Computed values

At the r2SCAN+rVV10 level, Fe3 adsorbed on single-layer 1T-PtSe2 (lowest flat-lying form) shows a shortest Fe-Fe distance within the cluster of 2.32 Å, a shortest distance to a surface Se atom of 2.40 Å, a net Bader charge on the cluster of 1.43 e, a net Hirshfeld spin moment on the cluster of 9.0 μB and an adhesion energy against the free cluster frozen in this shape (positive if bound) of 3.75 eV. At the r2SCAN+rVV10 level, a 3-atom Fe cluster on monolayer 1T-HfS2 (lowest heaped or upright form) (remark: the heaped form may be barely stable, or a saddle) shows a shortest Fe-Fe distance within the cluster of 2.23 Å, a shortest distance to a surface S atom of 2.22 Å, a net Bader charge on the cluster of 0.99 e, a net Hirshfeld spin moment on the cluster of 8.8 μB and an adhesion energy against the free cluster frozen in this shape (positive if bound) of 3.66 eV.